Computed values

Task: estimate the DFT-r2SCAN result for Ga2Si2O7 (space group C2/m).
Answer: calculated bandgap energy 4.56 eV

Task: estimate the DD-r2SCANH with spin-orbit coupling result for BaSnBrCl3 (space group P21/m).
Answer: calculated bandgap energy 4.85 eV

Task: estimate the DFT-HSE06 result for InZnCsF6 (space group Imma).
Answer: calculated bandgap energy 5.45 eV

Q: What does DFT-r2SCAN give for Ta3Ca2LiO10 (space group I-4m2)?
A: The calculated bandgap energy is 2.70 eV.

Q: What does optB86b-vdW give for ReMoO2Br4 (space group Cm)?
A: The calculated bandgap energy is 0.00 eV.

Task: estimate the DFT-HSE06 result for Al2BiTe2 (space group P-3m1).
Answer: calculated bandgap energy 0.51 eV

Task: estimate the r2SCAN+rVV10 result for wurtzite ZnO (space group P63mc).
Answer: calculated bandgap energy 1.19 eV
As measured, it has a band gap of 3.37 eV (wurtzite, bulk).

Q: What does DFT-HSE06 give for HfThTe4I4 (space group C2)?
A: The calculated bandgap energy is 1.32 eV.

Q: What does DFT-HSE06 give for MgK2F4 (space group I4/mmm)?
A: The calculated bandgap energy is 8.76 eV.

Task: estimate the DFT-HSE06 result for MgNaSeCl (space group Pmc21).
Answer: calculated bandgap energy 3.71 eV

Task: estimate the DFT-r2SCAN result for Y2ZnN2S (space group P63/mmc).
Answer: calculated bandgap energy 2.36 eV

Q: What does DFT-r2SCAN give for V3H (space group C2/m)?
A: The calculated bandgap energy is 0.00 eV.

Task: estimate the DFT-r2SCAN result for BeB2 (space group Fmm2).
Answer: calculated bandgap energy 0.00 eV

Task: estimate the DFT-HSE06 result for Ga2NaKH8 (space group R-3m).
Answer: calculated bandgap energy 5.53 eV

Q: What does DFT-HSE06 give for RuLuSrH5 (space group Imm2)?
A: The calculated bandgap energy is 1.00 eV.

Task: estimate the DFT-HSE06 result for Cr2AgLi3O8 (space group C2/m).
Answer: calculated bandgap energy 2.62 eV

Task: estimate the DFT-r2SCAN result for Os2Rh (space group P63/mmc).
Answer: calculated bandgap energy 0.00 eV

Q: What does DFT-HSE06 give for Bi3LaO4S2 (space group Pc)?
A: The calculated bandgap energy is 2.58 eV.

Q: What does DFT-HSE06 give for Li7AuN2 (space group Cmmm)?
A: The calculated bandgap energy is 0.29 eV.

Q: What does HSE06 with spin-orbit coupling give for KI3Cl2 (space group P21/m)?
A: The calculated bandgap energy is 2.52 eV.

Q: What does DFT-r2SCAN give for Na2Au8InAl7 (space group P1)?
A: The calculated bandgap energy is 0.00 eV.

Q: What does HSE06+D3 give for AlBr3 (space group R-3)?
A: The calculated bandgap energy is 5.07 eV.

Q: What does an optimally tuned hybrid with spin-orbit coupling give for tetragonal BiOI (space group P4/nmm)?
A: The calculated bandgap energy is 2.33 eV.
When BiOI (P4/nmm) is measured, the band gap is 1.8 eV.

Task: estimate the DFT-r2SCAN result for NbGeAs (space group P4/nmm).
Answer: calculated bandgap energy 0.00 eV